First-principles data

## O vacancy next to 2 substitutional N on 2 neighboring O sites, near the interface of amorphous Al2O3 on amorphous In3GaZn2O8, depth in a-Al2O3 = 0.4 Å, relative to interface 1
HSE06 results
remark: one site in one model; the glass itself may hold the carrier; this method missed its lab check
+1/0 trap level above the valence band edge of amorphous In3GaZn2O8: 1.61 eV

## an isolated pair of neutral In and Re atoms, lowest electronic state found, positive if the Re end is positive
scalar-relativistic r2SCAN results
electric dipole moment at an internuclear distance of 0.9 Å: 1.53 D
electric dipole moment at an internuclear distance of 1 Å: 2.04 D
electric dipole moment at an internuclear distance of 1.1 Å: 2.26 D
electric dipole moment at an internuclear distance of 1.2 Å: 1.92 D
electric dipole moment at an internuclear distance of 1.3 Å: 3.62 D
electric dipole moment at an internuclear distance of 1.4 Å: 2.08 D

## the reaction CH2CH2CCCHCHC* + O* → CHCH2CCCHCHC* + OH* on Ir(211)
rev-vdW-DF2 results
remark: not checked against measurements
ΔrE for separately adsorbed species: 0.01 eV

## α-Al2O3, Sb substituting for Al, total magnetic moment 0 μB for q = 0 and 1 μB for q = -1
HISS results
remark: such values missed their lab check
emission bandwidth at 0 K for hole capture by a center of charge -1: 0.62 eV

## clean (110) facet of Mo, MoCl5 adsorbed on a full inhibitor layer of acetone (bound by acetone → C3H5O* + ½ H2; 4.6 per nm²), lateral cell area 1.54 nm², under 10 Pa of gas
transition-state theory on optB88-vdW//r2SCAN+rVV10 results
remark: not checked against measurements; each molecule is taken to wait as the bound ion; the adsorbed precursor is ionized, so this holds only at about one per cell; with estimated vibrations
log10 θeq of the intact molecule at 400 °C, neglecting reactions: -1.3

## 4H-SiC [P6_3mc], Cl substituting for C, at a hexagonal (h) C lattice site, total spin moment 0 μB in the +1 charge state and 1 μB in the 0 charge state
DD-r2SCAN results
remark: the spin is unsure; a lower electronic state was found; from an extrapolated curve; such barriers missed their lab check, and real ones can be far lower
ΔEb for electron capture, q = +1 (classical, from potential energy curves along the configuration coordinate): 0.04 eV

## amorphous InGaZnO4, O atom (neighbours Zn at 1.96 Å (which has 5 O), In at 2.04 Å (5 O), In at 2.13 Å (6 O)), quenched sample #1, defects: none, rearranged to lower energy, broadening: 1 eV, energy calibration: measured ZnO peak
r2SCAN with half a core hole results
remark: such values missed their lab check; a learned potential made the glass
E_onset (O K-edge, σ = 0.25 Mb): 531.43 eV
O K-edge XAS intensity-weighted average energy (IWAE, 528–548 eV): 538.41 eV
energy of the 1st of 2 peaks in the oxygen K-edge X-ray absorption spectrum: 534.5 eV
energy position of oxygen K-edge XANES peak 2 of 2: 538.8 eV

## amorphous In-Ga-Zn oxide (In:Ga:Zn = 2:1:1), O atom (bonded to 3 In and 1 Ga; to 2 In and 1 Ga without the defect; 2.83 Å from the defect) at interstitial H (charge -1; as H on metal; nearest metals Ga at 1.6 Å, In at 2.1 Å, Ga at 2.9 Å, Ga at 3.3 Å and Ga at 3.7 Å)
HSE06 on r2SCAN geometries results
remark: such values missed their lab check; a learned potential made the glass; usually not the lowest form at this charge; includes a lasting rearrangement of the glass
NQCC C_Q for ¹⁷O: 3.40 MHz

## gas-phase ion-pair formation e⁻ + PtCp(OH) → Pt(OH)⁻ + Cp⁺ + e⁻
B2GP-PLYP-D3(BJ)//ωB97X-D3(BJ) results
remark: not checked against measurements
0 K thermochemical limit for the reaction: 10.01 eV

## low-cristobalite SiO2 (101) facet terminated by single silanols at 4.9/nm², C atom (in C6H19GaN3; bonded to 3 H and N; C-N 1.44 Å; one of 4 alike) of reacted Ga(NMe2)3 (turned into C6H19GaN3 (with H from the slab, on O)), surface concentration Γ = 0.61 nm⁻²
HSE06 ΔSCF on r2SCAN+rVV10 geometries results
remark: its lab check passed, but had no case like this; other products may be lower
binding energy Eb of the carbon 1s level with respect to the vacuum level of the surface without adsorbates (calibrated to one measured line): 291.37 eV

## wurtzite Al0.67Sc0.33N with Ga on 8.33% of the cation sites, (0001) film at +3% biaxial strain, one quasi-random Al28Sc16Ga4N48 cell
LDA results
remark: not checked against measurements
a-axis lattice parameter: 3.345 Å
cell length c: 4.696 Å

## anatase TiO2 (001), hydroxylated with 4.7 terminal OH per nm², at a HF coverage of 4.7 per nm², periodic surface cell, 1.28 nm² in area
r2SCAN+rVV10 results
remark: a rebuilt layer, which a real surface needn't reach
mean net atomic charge (Bader) of added H with 1 O neighbours: 0.63 e
average H-O distance for added H with 1 bonded O neighbors: 0.980 Å

## the reaction Me-amd* + H2O2* → HMe-amd* + OOH* on Ni(111), HMe-amd: N,N'-dimethylacetamidine, Me-amd: N,N'-dimethylacetamidinate
harmonic transition-state theory on r2SCAN+rVV10//rev-vdW-DF2 results
remark: the same calculation in rev-vdW-DF2 missed its lab check on barriers; a reactant or product has no intact minimum
common logarithm of the rate constant of the forward reaction in s⁻¹ per site, at 200 °C and unit coverages: 11.2
common logarithm of the rate constant of the forward reaction in s⁻¹ per site, at 300 °C and unit coverages: 11.3
common logarithm of the rate constant of the forward reaction in s⁻¹ per site, at 400 °C and unit coverages: 11.4

## the reaction Si(CH3)3(N(C(CH3)(NCH(CH3)2))(CH(CH3)2))* → Si(CH3)2(N(C(CH3)(NCH(CH3)2))(CH(CH3)2))* + CH3* on Cu(111)
RPBE//rev-vdW-DF2 results
remark: the surface itself rearranges
ETS − E(gas-phase reactant): 3.41 eV

## O3 adsorbed at the bare (0001) face of β-Si3N4, molecular adsorption, coverage 0.67 nm⁻²
r2SCAN+rVV10 results
remark: the surface is metastable, as it has a lower form; at best metastable, as a reacted form is lower in r2SCAN+rVV10
deformation energy of the substrate: 1.99 eV
E_def(adsorbate): 1.81 eV
adsorbate-surface interaction energy E_int at the adsorbed geometry: -7.30 eV
E_ads,nl (nonlocal dispersion part of the adsorption energy): -0.22 eV
zero-point energy change upon adsorption (ΔZPE): 0.05 eV
largest harmonic wavenumber of the adsorbed species: 864 cm-1

## wurtzite AlN with P on 2.08% of the anion sites, stress-free, Al48PN47 cell
r2SCAN results
basal-plane static dielectric constant at fixed strain: 7.93
clamped static relative permittivity along the c axis: 9.43

## aqueous cleavage of the Al-O bond of [Al(OH)3-OSi(OH)3]⁻ (a cluster model of a silicate of Al) by F⁻, 3 additional explicit H₂O, etchant at 1 mol L⁻¹, path starting with binding of the new group at the metal center
ωB97M-V/SMD//B3LYP-D4 results
remark: this method missed its lab check; continuum solvation is poor at so high a charge; the metal has fewer neighbors than in many solids, so may react far more easily than its film; the metal may hold too few waters; ωB97M-V's barriers on metals are below measured ones; forms with a further bridge, which can be much lower, were left out
Gibbs free energy barrier at 25 °C (largest rise from the reactants or any preceding minimum): 51.1 kJ mol⁻¹
log10 k (Eyring, per bond, k in s⁻¹, 25 °C, 1 M etchant): 3.8

## SiO2 layer on the (110) surface of silicon, Si atom (bonded to 1 H at 1.65 Å and 4 Si at 2.34 to 2.53 Å; bonded to the added H; 4.5 Å into the Si from the interface) at interstitial H (charge -1; 4.5 Å into the Si from the interface) in a stack
HSE06 ΔSCF results
remark: atoms' shifts narrowly missed their lab check; one small model of the interface; the frozen core made Si's shifts 12% too large in test molecules
ΔEB(Si 2p) referenced to the mean EB inside the Si without the defect: -0.40 eV

## skutterudite LaOs4As12, at the r2SCAN equilibrium geometry
r2SCAN + Boltzmann transport with a constant mean free path results
remark: not checked against measurements
transverse orbital magnetoresistance ratio averaged over three axes for field times mean free path of 100 T nm: 1.8 %
transverse orbital magnetoresistance ratio averaged over three axes for field times mean free path of 1000 T nm: 35 %
orbital Δρ∥/ρ0 averaged over three axes at Bℓ = 100 T·nm: 0.76 %
orbital Δρ∥/ρ0 averaged over three axes at Bℓ = 1000 T·nm: 10 %

## hydroxylated wurtzite ZnO(0001), with 5.6 bridging OH per nm², etch step *Zn + *OH + HF(g) → *Zn-F + H2O(g) (HF turning OH into H2O), periodic surface cell, 1.08 nm² in area
rev-vdW-DF2//r2SCAN+rVV10 results
remark: not checked against measurements; a higher saddle may lie on the way; the polar slab has an unscreened field; the saddle covers only a later part of the step
forward activation energy, relative to the initial state (IS): 0.22 eV
transition-state energy relative to the separated reactants: -1.09 eV
overall energy barrier, desorption included (largest energy rise from any state to any later state): 0.94 eV

## perovskite BaTiO3, (001) film clamped to the lattice of SrRuO3, space group P4mm, pseudocubic axes a ≤ b
PBEsol results
remark: the same calculation in PBEsol on the r2SCAN+rVV10 structure missed its lab check
high-frequency dielectric constant along a: 6.32
ε∞ (E ∥ b): 6.32
optical-frequency dielectric constant for E ∥ c: 5.42

## bare Si(111), with adatoms and rest atoms (2×2), surface Si atom (bonded to 3 Si; 0.7 Å below the surface's top heavy atom; one of 3 alike)
r2SCAN ΔSCF on r2SCAN+rVV10 geometries results
remark: the real surface's full reconstruction is left out
EB(Si 2p3/2) (E_vac = 0, calibrated to one experimental line): 103.16 eV
Si 2p3/2 BE shift from the substrate signal: -0.92 eV
initial-state contribution to the Si 2p3/2 core-level shift relative to the substrate peak: -0.95 eV
final-state contribution to the Si 2p3/2 core-level shift relative to the substrate peak: 0.03 eV

## Rh(111) + 1.0 Br nm⁻² (terrace), etch step *RhBr + *Br → RhBr2(g) (the Rh is an adatom, and takes Br from the terrace), periodic surface cell, 0.99 nm² in area
RPBE//r2SCAN+rVV10 results
remark: not checked against measurements; its electronic state is in doubt; r2SCAN+rVV10's magnetism here may be an artefact
reaction energy to the adsorbed products, before desorption: -0.23 eV

## gaseous SnH2Br2⁺, doublet, cation of: dibromodihydridotin
ωB97X-D3(BJ) results
centre-to-ligand Sn–H distance: 1.672 Å
centre-to-ligand Sn–Br distance: 2.507 Å
Br–Sn–Br angle: 71 deg
∠Br–Sn–H: 110 deg
H–Sn–H angle: 129 deg

## CH3CH2CH2* → CH3CH2CH* + H* on the Si-terminated (10-11) surface of hexagonal MoSi2
harmonic transition-state theory on optB88-vdW//rev-vdW-DF2 results
remark: the same calculation in rev-vdW-DF2 missed its lab check on barriers
log10 of the forward rate constant in s⁻¹ at 200 °C: 5.2
log10 of the forward rate constant in s⁻¹ at 300 °C: 6.5
log10 of the forward rate constant in s⁻¹ at 400 °C: 7.4
log10 kb (s⁻¹ per site, unit coverages) at 300 °C: 5.2

## neutral F atom interacting with a neutral Ar atom in vacuum, best candidate found for the electronic ground state
scalar-relativistic r2SCAN results
HOMO energy at 0.1 Å: -2.79 eV
HOMO energy at 0.125 Å: -2.10 eV
HOMO energy at 0.15 Å: -1.88 eV
HOMO energy at 0.2 Å: -2.11 eV
HOMO energy at 0.25 Å: -2.52 eV
HOMO energy at 0.3 Å: -2.74 eV

## w-GaN:Lu with Lu at 33.3% of cation sites, (0001) film, -1% epitaxial strain, one Ga32Lu16N48 SQS supercell
r2SCAN results
remark: not checked against measurements
piezoelectrically stiffened longitudinal sound velocity along the c axis: 5.81 km/s

## SiH2Cl2 over fluorinated β-Ga2O3(010) bearing F at 2.9 nm⁻² in terminal and 8.7 nm⁻² in bridging sites, molecular adsorption, coverage 0.73 nm⁻²
r2SCAN+rVV10 results
remark: not checked against measurements; the surface is metastable, as it has a lower form; at best metastable, as a reacted form is lower in r2SCAN+rVV10
E_slab+ads − E_slab − E_ads,free: -0.90 eV

## Ta [Im-3m], step along [001] on the (110) surface, unreconstructed, one layer high, from the vicinal (320) surface with terraces 11.6 Å wide
PBEsol results
remark: such dipoles came out smaller than the few measured ones
step-edge dipole p_step per unit cell along the step (positive if the work function drops): 0.450 D

## gas-phase reaction Hf(CH3O)3Cp + cyclo[CH2SiH2CH2SiH2] → Hf(CH2SiH2CH2SiH2(cyclo[CHCHCHCHCH]))(CH3O)3, second reactant: a molecular model of a carbosilane ring of two Si; surface modeled: a low-k organosilicate
PBE0-D3(BJ)//ωB97X-D3(BJ) results
remark: not checked against measurements
298 K reaction enthalpy: 31.5 kJ mol⁻¹

## hexagonal ReB2 [P63/mmc]
HSE06 results
remark: not checked against measurements
G/A (ballistic) across (0001): 0.845 ×10¹⁵ S/m²
G/A (ballistic) across (10-10): 0.434 ×10¹⁵ S/m²
G/A (ballistic) across (11-20): 0.425 ×10¹⁵ S/m²
G/A (ballistic) across (10-11): 0.550 ×10¹⁵ S/m²
orientation-averaged ballistic conductance per unit area: 0.644 ×10¹⁵ S/m²

## a-InGaZnO (In:Ga:Zn = 1:3:2), O atom (bonded to 2 Ga and 1 Zn; 3.15 Å from the defect) at an O vacancy (charge +2; the missing O was bonded to 2 In and 1 Zn; nearest metals In at 2.2 Å, In at 2.5 Å, Zn at 2.7 Å, Ga at 3.4 Å and Ga at 3.5 Å)
HSE06 on r2SCAN geometries results
remark: such values missed their lab check; a learned potential made the glass; includes a lasting rearrangement of the glass
NQCC C_Q for ¹⁷O: -5.10 MHz